Within CCSD(T)//ωB97X-D3(BJ), the gas-phase dissociative ionization e⁻ + Zn(nPr) → Zn⁺ + nPr + 2 e⁻ (remark: not checked against measurements) is found to have a thermochemical threshold E_th(0 K) of 9.96 eV.

dissociative electron capture by gaseous CrO₂Br₂ to give CrO₂Br⁻ and atomic bromine was studied in ωB97M-V//ωB97X-D3(BJ) (remark: not checked against measurements; unsure, as CCSD(T) disagrees; the double hybrid and the other functionals disagree), where its thermochemical threshold E_th(0 K) equals -1.61 eV.

Within PBE0-D3(BJ)//ωB97X-D3(BJ), the gas-phase dissociative ionization e⁻ + ZnEt(SMe) → Zn(SMe)⁺ + C2H5 + 2 e⁻ (remark: not checked against measurements) is found to have a thermochemical threshold E_th(0 K) of 10.49 eV.

the polar dissociation of an isolated S₂F₂ molecule to SSF⁺ and F⁻ by electron impact (parent molecule: disulfur difluoride) was studied in ωB97M-V//ωB97X-D3(BJ) (remark: not checked against measurements), where its thermochemical threshold E_th(0 K) equals 9.07 eV.

Within r²SCAN-D4//ωB97X-D3(BJ), the gas-phase dissociative electron attachment e⁻ + SiMe(NHMe) → Si(NHMe)⁻ + CH3 (remark: not checked against measurements; a ground state's spin is unsure) is found to have a thermochemical threshold E_th(0 K) of 2.66 eV.

the gas-phase dissociative ionization e⁻ + Et2S → CH3CH2S⁺ (rearranged) + C2H5 + 2 e⁻ (parent molecule: diethyl sulfide) was studied in ωB97M-V//ωB97X-D3(BJ) (remark: not checked against measurements), where its thermochemical threshold E_th(0 K) equals 10.17 eV.

Within CCSD(T)//ωB97X-D3(BJ), dissociative electron capture by gaseous IrCl(CO)₃ to give Ir(CO)₃⁻ and atomic chlorine (remark: not checked against measurements) is found to have a thermochemical threshold E_th(0 K) of 1.41 eV.

Within B2GP-PLYP-D3(BJ)//ωB97X-D3(BJ), electron-impact dissociative attachment of CH₃CF₂CH₃ gas forming CH₃CF₂CH₂ and H⁻ (parent molecule: 2,2-difluoropropane) (remark: not checked against measurements) is found to have a thermochemical threshold E_th(0 K) of 3.85 eV.

the gas-phase ion-pair formation e⁻ + NEtMe → C2H5⁻ + NMe⁺ (rearranged) + e⁻ (parent molecule: ethylmethylaminyl radical) was studied in B2GP-PLYP-D3(BJ)//ωB97X-D3(BJ) (remark: not checked against measurements), where its thermochemical threshold E_th(0 K) equals 10.96 eV.

Within B2GP-PLYP-D3(BJ)//ωB97X-D3(BJ), dissociative electron attachment to gas-phase SiH(OH) producing SiH⁻ and OH (remark: not checked against measurements) is found to have a thermochemical threshold E_th(0 K) of 3.93 eV.

Within r²SCAN-D4//ωB97X-D3(BJ), electron-impact dissociative attachment of SiF₃ gas forming SiF₂ and F⁻ (remark: not checked against measurements) is found to have a thermochemical threshold E_th(0 K) of 1.50 eV.

Within PBE0-D3(BJ)//ωB97X-D3(BJ), the gas-phase dissociative electron attachment e⁻ + Ru(EtCp)Me → Ru(EtCp)⁻ + CH3 (remark: not checked against measurements; a ground state's spin is unsure) is found to have a thermochemical threshold E_th(0 K) of 2.42 eV.

the gas-phase dissociative ionization e⁻ + TiCl3(O2CH) → TiCl3 + O2CH⁺ (rearranged) + 2 e⁻ was studied in PBE0-D3(BJ)//ωB97X-D3(BJ) (remark: not checked against measurements), where its thermochemical threshold E_th(0 K) equals 11.45 eV.

Within PBE0-D3(BJ)//ωB97X-D3(BJ), the gas-phase dissociative ionization e⁻ + RhCp(CO) → RhCp⁺ + CO + 2 e⁻ (remark: not checked against measurements; a ground state's spin is unsure) is found to have a thermochemical threshold E_th(0 K) of 8.56 eV.

dissociative electron capture by gaseous CH₂FCl to give CHFCl⁻ and atomic hydrogen was studied in B2GP-PLYP-D3(BJ)//ωB97X-D3(BJ) (remark: not checked against measurements), where its thermochemical threshold E_th(0 K) equals 3.07 eV.

Within r²SCAN-D4//ωB97X-D3(BJ), the gas-phase dissociative ionization e⁻ + MoO2Cl(NEt2) → MoOCl(NEt2)⁺ + O + 2 e⁻ (remark: not checked against measurements) is found to have a thermochemical threshold E_th(0 K) of 13.85 eV.

the gas-phase dissociative ionization e⁻ + VO(NH2) → V(NH2) + O⁺ + 2 e⁻ was studied in PBE0-D3(BJ)//ωB97X-D3(BJ) (remark: not checked against measurements), where its thermochemical threshold E_th(0 K) equals 19.80 eV.

Within PBE0-D3(BJ)//ωB97X-D3(BJ), the gas-phase dissociative electron attachment e⁻ + SnH(NMe2)2 → SnH(NMe2) + NMe2⁻ (remark: not checked against measurements) is found to have a thermochemical threshold E_th(0 K) of 0.59 eV.

electron-impact dissociative attachment of MoOF₃ gas forming MoOF₂ and F⁻ was studied in PBE0-D3(BJ)//ωB97X-D3(BJ) (remark: not checked against measurements), where its thermochemical threshold E_th(0 K) equals 1.34 eV.

Within ωB97M-V//ωB97X-D3(BJ), MoHF⁺ formation from gas-phase MoH₂F (e⁻ + MoH₂F → MoHF⁺ + H + 2e⁻) (remark: not checked against measurements) is found to have a thermochemical threshold E_th(0 K) of 11.03 eV.

formation of a rearranged CF₃CFCF⁺ ion via e⁻ + C₃F₆ → CF₃CFCF⁺ + F + 2e⁻ in the gas phase (parent molecule: hexafluoropropene) was studied in ωB97M-V//ωB97X-D3(BJ), where its thermochemical threshold E_th(0 K) equals 12.78 eV.

the gas-phase ion-pair formation e⁻ + InMe(SH) → InMe⁺ + SH⁻ + e⁻ was studied in PBE0-D3(BJ)//ωB97X-D3(BJ) (remark: not checked against measurements), where its thermochemical threshold E_th(0 K) equals 7.01 eV.

the gas-phase ion-pair formation e⁻ + HfCl3(acac) → HfCl3⁺ + acac⁻ + e⁻ (acac: acetylacetonato) was studied in ωB97M-V//ωB97X-D3(BJ) (remark: not checked against measurements), where its thermochemical threshold E_th(0 K) equals 10.65 eV.

Within B2GP-PLYP-D3(BJ)//ωB97X-D3(BJ), dissociative electron capture by gaseous AuBr₃ to give AuBr₂⁻ and atomic bromine (remark: not checked against measurements) is found to have a thermochemical threshold E_th(0 K) of -3.32 eV.